formula, system, functional, remark, stretched Al-O bond length in the TS geometry (bond breaking) [Å], "imaginary frequency of the transition state (magnitude, rigid slab) [cm-1]", net Bader charge of the adsorbate at the transition state [e], "ZPE correction to Ea,fwd [eV]"
reaction Al(N(CH3)2)2(dmap)* → Al(N(CH3)2)2* + dmap* on Al/Cu-terminated η2-CuAl(001) (axes b < c < a), dmap: 1-dimethylamino-2-propoxide, rev-vdW-DF2, "the barrier may be too low, as DFT didn't follow the whole path", 3.12, 25, -0.69, -0.07
the reaction Al(acac)(CH3)* → Al(CH3)* + acac* on Pt(111), acac: acetylacetonate, rev-vdW-DF2, DFT didn't follow the whole path, 2.65, 114, 1.15, -0.08